Simulation summary

Crystal & System & Method & Remark & A_iso(⁶⁹Ga) [MHz] & Ga-69 dipolar hyperfine constant A_dip (A∥ = A_iso + 2A_dip) [MHz] \\
\hline
GaN & B(Ga)-P(N) pair, charge +1, spin 1/2, about Cs symmetry, nucleus: Ga with 3 N at 1.92 to 1.93 Å and 1 P at 2.25 Å, 2.25 Å from the atom with the most spin, mean of 2 alike & r2SCAN on HSE06 geometries & this charge is never the stable one; the isotropic part lacks core polarization; in a test radical the isotropic part was over 25% off the all-electron value & -41.2 & 3.06 \\